Simulation summary

Task: estimate the DFT (PBEsol) result for the (1 0 0) surface plane of Ruddlesden–Popper KLaTiO₄ (3.8 Å film).
Answer: surface energy 0.72 J/m2

Task: estimate the PET-OMAD-S (machine-learned potential) result for Pb replacing In in CuAu-type CuInSe₂ (1 in 8).
Answer: substitution energy 0.92 eV

Q: What does DFT (PBE) give for Si₂CGe [P3m1]?
A: The lattice constant a is 3.466 Å, the lattice constant c is 5.980 Å, the density is 3.758 g/cm³, the mean distance to the nearest neighbour is 2.053 Å and the shortest distance between two atoms is 1.923 Å.

Q: What does DFT (LDA) give for an atomically thin sheet of Bi₃SbS₆ (remark: doubtful)?
A: The ionization energy is 6.23 eV.

Task: estimate the DFT (PBE) result for the (101) surface of LaCo2As2 [I4/mmm] (11.4 Å film).
Answer: mean distance to the nearest neighbour 2.445 Å, distance between the film's outermost nuclei 10.40 Å and shortest distance between two atoms 2.241 Å

Q: What does r²SCAN+D3(BJ) give for WMo₃S₆Se₂ [Cm]?
A: The lattice constant a is 25.69 Å, the lattice constant b is 3.201 Å and the lattice constant c is 5.542 Å.

Task: estimate the HSE06@PBE result for GaAlN₂ [P3m1].
Answer: computed band gap 4.20 eV

Q: What does DFT (PBEsol) give for the (1 0 0) surface plane of W₂MoSi₆ [C2/m] (11.8 Å film)?
A: The work function is 4.82 eV.